Simulation summary

crystal, method, remark, thermodynamic threshold (T = 0 K) [eV]
gas-phase ion-pair formation e⁻ + GeMe2Cl → GeMeCl⁺ + CH3⁻ + e⁻, B2GP-PLYP-D3(BJ)//ωB97X-D3(BJ), not checked against measurements, 10.48